Computed values

An O atom (in C4H10AlO; bonded to C and Al, and to Si of the surface) of reacted AlMe2(OiPr) (split into C4H10AlO (on Ge and Si) and CH3 (on Si)) on bare Si0.5Ge0.5(100) slab with surface dimers buckled in a p(2 × 2) pattern (surface coverage 0.82 nm⁻²) was studied in r2SCAN+rVV10 (remark: one random arrangement of the alloy; other products may be lower), where its O–C bond length equals 1.48 Å, its O–Al bond length equals 1.83 Å, its bond length between adsorbate O and surface Si equals 1.81 Å and its height above the topmost non-hydrogen atom of the adsorbate-free surface equals 1.0 Å.
Within r2SCAN+rVV10, an O atom (bonded to C, and to Hf of the surface) of intact adsorbed HCOOH on fluorinated m-HfO2(001) with 7.6 bridging F/nm² (surface coverage 0.95 nm⁻²) (remark: one of several forms of this termination; the surface is metastable, as it has a lower form) is found to have an O–C bond length of 1.25 Å, a bond length between adsorbate O and surface Hf of 2.20 Å and a height above the topmost non-hydrogen atom of the adsorbate-free surface of 1.0 Å.
Within r2SCAN+rVV10, an O atom (bonded to C) of intact adsorbed COS on bare Ru(0001) slab (surface coverage 0.99 nm⁻²) (remark: at best metastable, as a reacted form is lower) is found to have an O–C bond length of 1.15 Å and a height above the topmost non-hydrogen atom of the adsorbate-free surface of 3.4 Å.